film of SiB₃ (110) on SiS₂ (010) | r²SCAN+rVV10 with HSE06 band edges | valence band lineup (SiB₃ measured from SiS₂) 1.59 eV | conduction band lineup (SiB₃ measured from SiS₂) -0.0935 eV
interface of InGaP (In content 50%) with In₀.₃₁₂₅Al₀.₁₂₅Ga₀.₅₆₂₅P, (001) orientation, at the in-plane lattice constant of GaAs | HSE06 + SOC | conduction band lineup (In₀.₃₁₂₅Al₀.₁₂₅Ga₀.₅₆₂₅P measured from In₀.₅Ga₀.₅P) 0.0904 eV | valence band lineup (In₀.₅Ga₀.₅P measured from In₀.₃₁₂₅Al₀.₁₂₅Ga₀.₅₆₂₅P) -0.00725 eV | theoretical E_g(In₀.₅Ga₀.₅P) 1.94 eV | theoretical E_g(In₀.₃₁₂₅Al₀.₁₂₅Ga₀.₅₆₂₅P) 2.02 eV
film of CaZrO₃ (010) on GaAs (100), fit 2 | r²SCAN+rVV10 with HSE06 band edges | valence band lineup (CaZrO₃ measured from GaAs) -3.19 eV | conduction band lineup (CaZrO₃ measured from GaAs) 1.13 eV
film of BeTe (100) on NdN (100), fit 2 | r²SCAN+rVV10 with HSE06 band edges (remark: 4f levels left out) | valence band lineup (BeTe measured from NdN) 0.535 eV | conduction band lineup (BeTe measured from NdN) 2.42 eV
β-Al0.5In0.25Ga1.25O3/β-Al0.5Ga1.5O3 on β-Ga2O3(010) | a dielectric-dependent hybrid + SOC | conduction band lineup (β-Al₀.₅Ga₁.₅O₃ measured from β-Al₀.₅In₀.₂₅Ga₁.₂₅O₃) 0.234 eV | theoretical E_g(β-Al₀.₅In₀.₂₅Ga₁.₂₅O₃) 5.17 eV | theoretical E_g(β-Al₀.₅Ga₁.₅O₃) 5.44 eV
AgTa0.25Nb0.75O3/BiScO3 on BiScO3(001) | a dielectric-dependent hybrid + SOC (remark: this method failed a lab check: barrier for electrons) | conduction band lineup (BiScO₃ measured from AgTa₀.₂₅Nb₀.₇₅O₃) 1.07 eV
orthorhombic CaHfO3 (Pnma) | r2SCAN | magnetic moment 0.0 μ_B/atom
CsS (101) deposited on InAs (110) | r²SCAN+rVV10 | ideal work of separation 0.510 J/m^2 | closest atomic contact across the interface 2.65 Å | interfacial dipole -3.21 eV
AuZn (111) deposited on NiSb (0001), fit 4 | r²SCAN+rVV10 | closest atomic contact across the interface 2.36 Å
Ni(111) on Zr-ended SrZrO3(010) (orthorhombic perovskite structure) | r²SCAN+rVV10 with HSE06 band edges | E_c − E_F at the interface 2.18 eV
NbP (103) deposited on Au₂O₃ (100) | r²SCAN+rVV10 | closest atomic contact across the interface 1.63 Å | interfacial dipole -0.905 eV
Ni₃Se₂ (101̄1) deposited on Ba₃In₂O₆ (001) | r²SCAN+rVV10 | closest atomic contact across the interface 2.02 Å | interfacial dipole 1.73 eV
Fm-3m Au(111) on I4/mcm TlInSe2(110) | r²SCAN+rVV10 (remark: this method failed a lab check: work of separation) | ideal work of separation 0.572 J/m^2
P42/mnm TiO2(100) on R-3c IrF3(11-20) | r²SCAN+rVV10 with HSE06 band edges | valence band lineup (TiO₂ measured from IrF₃) -1.31 eV | conduction band lineup (TiO₂ measured from IrF₃) -1.16 eV
RbHoO₂ (101̄4) deposited on Si (111) | r²SCAN+rVV10 | closest atomic contact across the interface 1.72 Å
PtSi on GaSb(110) | r2SCAN | interfacial energy γ 0.441 J/m^2
Rh₃Ir (I4/mmm), partner: sapphire(0001), face: (0 0 1) | r2SCAN | W_adh with a sapphire (0001) substrate from r²SCAN 1.23 J/m^2 | W_adh/(2γ_film) on a sapphire(0001) substrate calculated with r²SCAN 0.22
Al (111) deposited on Pd₂Ge (101̄0), fit 2 | r²SCAN+rVV10 | ideal work of separation 2.91 J/m^2 | closest atomic contact across the interface 2.41 Å | contact potential -0.540 eV
Ta₃Ag/SiO₂ | r2SCAN (remark: a learned potential made the glass) | EWF 3.88 eV | electrode work function (WF) after interface cleavage 3.84 eV | unrelaxed work of separation 1.21 J/m^2
BaZrO₃ (110) deposited on Ca₂Ta₂O₇ (110) | r²SCAN+rVV10 | ideal work of separation 1.26 J/m^2 | closest atomic contact across the interface 1.96 Å | interfacial dipole 0.434 eV
CrB-type scandium monosilicide, partner: Cu(111), face: (0 0 1) | r2SCAN | r²SCAN adhesion energy per unit area on copper (111) 2.14 J/m^2
Ag (111)/Te₂O₅ (001) interface | r²SCAN+rVV10 with HSE06 band edges (remark: this method failed a lab check: a barrier's change between two metals on one substrate) | E_c − E_F at the interface 0.375 eV | E_F − E_v at the interface 2.96 eV
Ru (101̄1) deposited on AlN (112̄0) | r²SCAN+rVV10 | closest atomic contact across the interface 2.08 Å | interfacial dipole 0.874 eV
film of K₂HgO₂ (001) on Ge (100), fit 3 | r²SCAN+rVV10 with HSE06 band edges | valence band lineup (K₂HgO₂ measured from Ge) -2.40 eV | conduction band lineup (K₂HgO₂ measured from Ge) 0.213 eV